Formula, Symmetry, Case, Theory, Remark, Result
Ag₂GeO₃, No. 36, p-type transport, HSE06 + spin-orbit coupling, -, thermopower S with 1e+18 carriers/cm³ at 900 K 721 μV/K; thermopower S with 1e+19 carriers/cm³ at 900 K 592 μV/K; thermopower S with 1e+20 carriers/cm³ at 900 K 396 μV/K; thermopower S with 1e+21 carriers/cm³ at 900 K 211 μV/K
MgFe(CO₃)₂, No. 2, T/K = 300, r2SCAN+U, -, lattice thermal conductivity κL of an individual 100 nm crystallite along the a axis 8.1 W/mK; κL ∥ b (within one 100 nm grain) 7.9 W/mK; grain-interior phonon thermal conductivity parallel to c at 100 nm grain size 7.0 W/mK
AgO, No. 14, T/K = 600, r²SCAN, -, phonon thermal conductivity (κph) 3.1 W/mK; lattice contribution to thermal conductivity in the isotopically pure limit 3.1 W/mK; lattice thermal conductivity at a crystallite size of 100 nm 2.7 W/mK; thermal diffusivity α (lattice only) 1.1 mm²/s; isochoric heat capacity Cv 2.92 MJ/(m³ K); heat-capacity-weighted relative anharmonic linewidth (% of phonon frequency) 3.5
Na₂CuAs, No. 63, p-type transport, HSE06 + spin-orbit coupling, -, thermopower S with 1e+18 carriers/cm³ at 900 K 655 μV/K; thermopower S with 1e+19 carriers/cm³ at 900 K 461 μV/K; thermopower S with 1e+20 carriers/cm³ at 900 K 277 μV/K; thermopower S with 1e+21 carriers/cm³ at 900 K 134 μV/K
L12 TiRh₃, -, T/K = 600, r²SCAN, -, third- to second-order force ratio F3/F2 in percent at classical thermal displacements 21; percent of heat-carrying phonon scattering due to four-phonon processes 25; wave-like tunneling share of κL in percent 2
MgGeSe2, P-3m1, -, r2SCAN + spin-orbit coupling, "The undoped crystal's own electrons and holes change the coefficient by 10 μV/K or more up to 10¹⁸ per cm³ at 900 K, and the second set's often at heavier doping and lower temperature too. Those values hang on the gap, and on giving electrons and holes the same relaxation time. r2SCAN usually makes a gap too narrow. HSE06 gives these bands a gap of 1.33 eV", intrinsic electrical conductivity divided by the relaxation time at 600 K 0.00013 ×10¹⁸ per Ω m s; intrinsic electrical conductivity divided by the relaxation time at 900 K 0.010 ×10¹⁸ per Ω m s
Ag₂FeSnSe₄, No. 31, -, r2SCAN+rVV10, -, square root of the per-axis mean-square displacement (MSD) of Ag at 298 K 0.194 Å; square root of the per-axis mean-square displacement (MSD) of Fe at 298 K 0.136 Å; square root of the per-axis mean-square displacement (MSD) of Sn at 298 K 0.126 Å; square root of the per-axis mean-square displacement (MSD) of Se at 298 K 0.141 Å
MgS, No. 160, p-type transport, r2SCAN + spin-orbit coupling, -, thermopower S with 1e+18 carriers/cm³ at 600 K 716 μV/K; thermopower S with 1e+19 carriers/cm³ at 600 K 519 μV/K; thermopower S with 1e+20 carriers/cm³ at 600 K 327 μV/K; thermopower S with 1e+21 carriers/cm³ at 600 K 174 μV/K
Tl₂PbZrS₄, No. 15, T/K = 300, r2SCAN+rVV10, -, median mean free path of heat-carrying phonons 24 nm; median heat-carrier speed 1.5 km/s; κ-weighted median phonon relaxation time 14 ps
MgSnTe₂, No. 166, -, r2SCAN + spin-orbit coupling, "The undoped crystal's own electrons and holes change the coefficient by 10 μV/K or more up to 10¹⁹ per cm³ at 300 K, up to 10²⁰ at 600 K and up to 10²⁰ at 900 K, and the second set's often at heavier doping and lower temperature too. Those values, of which some even have their sign reversed, hang on the overlap, and on giving electrons and holes the same relaxation time. r2SCAN can close a real gap. HSE06 gives these bands no gap", carrier concentration n = p in the undoped material at 300 K 2.3e+19 cm⁻³; carrier concentration n = p in the undoped material at 600 K 3.8e+19 cm⁻³; carrier concentration n = p in the undoped material at 900 K 6e+19 cm⁻³
ZrTe3, P21/m, -, HSE06 + spin-orbit coupling, -, "Seebeck coefficient S (undoped, DOS scattering, 300 K) -32 μV/K; Seebeck coefficient S (undoped, DOS scattering, 600 K) -52 μV/K; Seebeck coefficient S (undoped, DOS scattering, 900 K) -67 μV/K"
SrCaGa₂N₂, No. 99, -, r²SCAN, -, average on-site IFC (Sr) 138 N/m; average on-site IFC (Ca) 88 N/m; average on-site IFC (Ga) 136 N/m; average on-site IFC (N) 162 N/m
LaP₃O₉, No. 20, -, r²SCAN, -, formation energy from the elements -2.73 eV/atom
Ca3Ga3TaSi2O14, P321, -, r²SCAN, -, highest linear electro-optical (Pockels) coefficient 1.05 pm/V; largest EO figure of merit n³r 5.99 pm/V; highest n³r normalized by the relative permittivity in the field direction 0.29 pm/V
BaCuCoF₆, No. 5, -, r2SCAN+U, -, average volume per atom 15.6 Å³ per atom
ordered InAs₀.₂₅P₀.₇₅, No. 215, T/K = 300, r2SCAN+rVV10, -, phonon thermal conductivity (κph) 42 W/mK; lattice contribution to thermal conductivity in the isotopically pure limit 42 W/mK; lattice thermal conductivity at a crystallite size of 100 nm 9.0 W/mK; thermal diffusivity α (lattice only) 29 mm²/s; isochoric heat capacity Cv 1.45 MJ/(m³ K); heat-capacity-weighted relative anharmonic linewidth (% of phonon frequency) 0.63